DFT results

DFT-r2SCAN gives Ni<sub>2</sub>Cu<sub>3</sub> (space group C2/m, no. 12) (-3% (001) biaxial strain) (remark: doubtful: the average over energy may be far from the value at the Fermi level itself, and can even change the other way) a density of states N(E) averaged over approximately E<sub>F</sub> ± 0.2 eV of 0.714 states/eV per atom.

DFT-PBEsol predicts that NiAuSn<sub>8</sub> (space group C222, no. 21) (-1.5% [010] uniaxial strain) has a density of states N(E) averaged over approximately E<sub>F</sub> ± 0.2 eV of 0.380 states/eV per atom and a uniaxial stress (+ tensile, − compressive) of -1.392 GPa.

RPBE gives BiPd (space group P63/mmc) (+0.8% uniaxial strain along [1-100]) a density of states N(E) averaged over approximately E<sub>F</sub> ± 0.2 eV of 0.478 states/eV per atom and an average Fermi velocity of 8.572 10⁵ m/s.

SCAN predicts that Si<sub>5</sub>C<sub>4</sub>Ge (space group I-4m2, no. 119) (+1% [001] uniaxial strain) has a density of states N(E) averaged over approximately E<sub>F</sub> ± 0.2 eV of 0.141 states/eV per atom.

DFT-r2SCAN gives CsK (space group Pm-3m, no. 221) (-1% (001) biaxial strain) a density of states N(E) averaged over approximately E<sub>F</sub> ± 0.2 eV of 0.936 states/eV per atom, an average Fermi velocity of 4.825 10⁵ m/s, an energy difference ΔE with respect to the unstrained lattice of -0.117 meV atom⁻¹ and a ⟨σ<sub>∥</sub>⟩ (tension positive) of 0.003 GPa.

DFT (LDA) gives Ir<sub>6</sub>AgNi (space group P-6m2, no. 187) a density of states N(E) averaged over approximately E<sub>F</sub> ± 0.2 eV of 1.900 states/eV per atom, a near-E<sub>F</sub> spin polarization of -5.00 % and a maximum local spin moment of 0.345 Bohr magnetons.

rev-vdW-DF2 gives InGaO<sub>2</sub> (space group P4mm, no. 99) a density of states N(E) averaged over approximately E<sub>F</sub> ± 0.2 eV of 0.228 states/eV per atom.

DFT-PBE gives Hf2V2Si3Ge (space group Pm) (+2.4% biaxial strain in the (001) plane, other dimensions held) a density of states N(E) averaged over approximately E<sub>F</sub> ± 0.2 eV of 0.635 states/eV per atom, an energy difference ΔE with respect to the unstrained lattice of 18.70 meV atom⁻¹ and a ⟨σ<sub>∥</sub>⟩ (tension positive) of 7.474 GPa.

DFT-PBEsol gives In<sub>2</sub>Sb<sub>2</sub>Se<sub>3</sub>Te<sub>3</sub> (space group Imm2, no. 44) (-2% [001] uniaxial strain) (remark: doubtful) a density of states N(E) averaged over approximately E<sub>F</sub> ± 0.2 eV of 0.380 states/eV per atom.

DFT (LDA) gives ZrMoS<sub>4</sub> (space group P-6m2, no. 187) (remark: doubtful) a density of states N(E) averaged over approximately E<sub>F</sub> ± 0.2 eV of 0.191 states/eV per atom.

DFT (LDA) gives MoReSe<sub>3</sub>Te (space group P3m1, no. 156) (at a pressure of 1.5 GPa) a density of states N(E) averaged over approximately E<sub>F</sub> ± 0.2 eV of 0.597 states/eV per atom, a near-E<sub>F</sub> spin polarization of 3.98 % and a maximum local spin moment of 0.176 Bohr magnetons.

rSCAN gives YLiSi (space group P-62m) (remark: doubtful) a density of states N(E) averaged over approximately E<sub>F</sub> ± 0.2 eV of 0.082 states/eV per atom.

PBEsol+D3(BJ) predicts that Bi<sub>2</sub>Te (space group P4/nmm, no. 129) has a density of states N(E) averaged over approximately E<sub>F</sub> ± 0.2 eV of 0.592 states/eV per atom.

DFT (LDA) predicts that IrPtS<sub>2</sub>Te<sub>2</sub> (space group Cm, no. 8) (under biaxial strain of +1.5% in the (001) plane, other dimensions fixed) has a density of states N(E) averaged over approximately E<sub>F</sub> ± 0.2 eV of 0.288 states/eV per atom, an energy difference ΔE with respect to the unstrained lattice of 5.401 meV atom⁻¹ and a ⟨σ<sub>∥</sub>⟩ (tension positive) of 2.757 GPa.

DFT-r2SCAN predicts that PbNiCo<sub>2</sub>O<sub>4</sub> (space group P2/m, no. 10) has a density of states N(E) averaged over approximately E<sub>F</sub> ± 0.2 eV of 0.245 states/eV per atom.

DFT-PBEsol predicts that TiVO4 (space group Cmmm) has a density of states N(E) averaged over approximately E<sub>F</sub> ± 0.2 eV of 0.460 states/eV per atom, a near-E<sub>F</sub> spin polarization of 97.37 %, a maximum local spin moment of 0.735 Bohr magnetons and a relative energy vs. the Pmn21 polymorph of -39.86 meV atom⁻¹.

DFT-PBEsol gives WCu (space group R-3m, no. 166) a density of states N(E) averaged over approximately E<sub>F</sub> ± 0.2 eV of 0.619 states/eV per atom and an average Fermi velocity of 5.725 10⁵ m/s.

optB88-vdW predicts that InSbSe<sub>3</sub> (space group R3m, no. 160) (at a pressure of 8 GPa) has a density of states N(E) averaged over approximately E<sub>F</sub> ± 0.2 eV of 0.403 states/eV per atom.

DFT-PBE gives LaNi<sub>2</sub>P<sub>2</sub> (space group I4/mmm, no. 139) a density of states N(E) averaged over approximately E<sub>F</sub> ± 0.2 eV of 0.388 states/eV per atom.

DFT-PBEsol gives Hf<sub>2</sub>SSe<sub>2</sub>Te (space group P3m1, no. 156) a density of states N(E) averaged over approximately E<sub>F</sub> ± 0.2 eV of 0.202 states/eV per atom.

DFT-PBE gives Pd<sub>3</sub>AuCu<sub>4</sub> (space group Pmm2, no. 25) (remark: doubtful: the k-mesh, or the interpolation on it, may be too coarse) a density of states N(E) averaged over approximately E<sub>F</sub> ± 0.2 eV of 0.400 states/eV per atom.

optB88-vdW gives Fe<sub>2</sub>IrPtNi<sub>4</sub> (space group Pmm2, no. 25) a density of states N(E) averaged over approximately E<sub>F</sub> ± 0.2 eV of 1.012 states/eV per atom, a near-E<sub>F</sub> spin polarization of -21.19 % and a maximum local spin moment of 2.917 Bohr magnetons.

DFT (LDA) predicts that Ag<sub>5</sub>NiSn<sub>2</sub> (space group Pmm2, no. 25) ([100] axis strained by +2%, remaining dimensions unchanged) has a density of states N(E) averaged over approximately E<sub>F</sub> ± 0.2 eV of 0.351 states/eV per atom and a uniaxial stress (+ tensile, − compressive) of 3.563 GPa.

DFT-PBEsol predicts that Sn<sub>3</sub>C<sub>2</sub>Ge (space group I-4m2, no. 119) (+0.75% [110] uniaxial strain) (remark: doubtful) has a density of states N(E) averaged over approximately E<sub>F</sub> ± 0.2 eV of 0.103 states/eV per atom.

PW91 gives Nd<sub>2</sub>AgGa (space group P4/mmm, no. 123) (at a pressure of 6 GPa) a density of states N(E) averaged over approximately E<sub>F</sub> ± 0.2 eV of 7.088 states/eV per atom, a near-E<sub>F</sub> spin polarization of 91.96 % and a maximum local spin moment of 3.374 Bohr magnetons.

DFT (LDA) predicts that TaNbAsP (space group Cm, no. 8) has a density of states N(E) averaged over approximately E<sub>F</sub> ± 0.2 eV of 0.162 states/eV per atom.

rev-vdW-DF2 gives B<sub>2</sub>NAs (space group P-3m1, no. 164) (lattice parameters set to B<sub>2</sub>NP values) a density of states N(E) averaged over approximately E<sub>F</sub> ± 0.2 eV of 0.260 states/eV per atom and an average Fermi velocity of 10.42 10⁵ m/s.

DFT-r2SCAN gives WSiC2 (space group P63mc) (+1.5% uniaxial strain along [11-20]) a density of states N(E) averaged over approximately E<sub>F</sub> ± 0.2 eV of 0.321 states/eV per atom.

DFT-PBE predicts that RbMnTe2 (space group I-4m2) (+1% biaxial strain in the (100) plane) has a density of states N(E) averaged over approximately E<sub>F</sub> ± 0.2 eV of 0.427 states/eV per atom, an average Fermi velocity of 3.671 10⁵ m/s, a near-E<sub>F</sub> spin polarization of 100 %, a maximum local spin moment of 3.774 Bohr magnetons, an energy difference ΔE with respect to the unstrained lattice of 0.516 meV atom⁻¹ and a ⟨σ<sub>∥</sub>⟩ (tension positive) of 0.363 GPa.

WC gives V2S5 (space group Cmmm) (at 1.5 GPa) a density of states N(E) averaged over approximately E<sub>F</sub> ± 0.2 eV of 0.527 states/eV per atom, a near-E<sub>F</sub> spin polarization of 17.83 % and a maximum local spin moment of 0.536 Bohr magnetons.

DFT-PBE gives CaCu5-type YNi<sub>5</sub> (+1% (0001) biaxial strain) a density of states N(E) averaged over approximately E<sub>F</sub> ± 0.2 eV of 0.986 states/eV per atom, a near-E<sub>F</sub> spin polarization of -27.66 % and a maximum local spin moment of 0.349 Bohr magnetons.

r²SCAN+rVV10 predicts that CoNi<sub>3</sub>Si<sub>4</sub> (space group Pm, no. 6) ([010] axis strained by +3%, remaining dimensions unchanged) has a density of states N(E) averaged over approximately E<sub>F</sub> ± 0.2 eV of 0.284 states/eV per atom.